DFT results

Calculations on monoclinic Pb6S5Se(110) in P2/m (film 11.1 angstroms in thickness) with GGA-PBEsol (remark: doubtful: it includes the strain energy of another functional's geometry) yield a surface energy of 0.47 J/m².
Calculations on hexagonal BaSrH3NO6 in P-6 with MACE-MPA-0 (machine-learned potential) yield a Debye characteristic temperature from elastic data of 336.5 K.
With GGA-PBEsol, we obtain for monoclinic ordered Sc0.8In0.2N in C2/m a transverse elastic wave velocity in the polycrystal of 5.161 km s⁻¹ and a Debye characteristic temperature from elastic data of 753.9 K.
With PET-MAD-S 1.6 (machine-learned potential), we obtain for rhombohedral ZnSiBi2(11-20) in R3m (film 6.8 angstroms in thickness) a surface energy of 0.29 J/m².